Simulation summary

- [Zr(CHO2)(OH)3(H2O)2](aq), distorted octahedral, singlet, ligand bound by 1 carboxyl O; ligand, in any protonation state: formate: ωB97M-V/SMD//B3LYP-D4 with no outer waters Wiberg index of the zirconium–carboxyl oxygen bond 0.44, WBI_min(Zr–OH) 0.86, Zr–OH Wiberg bond order (highest value) 0.90, smallest Zr–O(water) Wiberg bond index (WBI) 0.27, greatest Zr–Ow Wiberg index among the water ligands 0.31